Crystal & System & Theory & Remark & Result \\
\hline
Zn-substituted perovskite BaZrO$_3$ (1 Zn on Ba sites per 8 formula units) & zero stress, P1, pseudocubic a ≤ b ≤ c & r2SCAN+rVV10 & not checked against measurements; includes local shifts around the defects & average polar shift of Zr in the a direction 0.012 Å; average b-axis polar displacement of zirconium atoms 0.045 Å; mean polar displacement Δ_Zr along c 0.060 Å \\
perovskite BaZrO$_3$ with 1 In substituting for Zr and 1 H interstitial per 8 formula units & Pm-symmetry configuration, lowest in energy of those found, stress σ = 0, pseudocubic directions with c ≥ b ≥ a & r2SCAN+rVV10 & not checked against measurements; includes local shifts around the defects & average polar shift of Zr in the a direction 0.005 Å; average b-axis polar displacement of zirconium atoms 0.023 Å; mean polar displacement Δ_Zr along c 0.000 Å; polarization estimated from nominal ionic charges 1.4 μC/cm² \\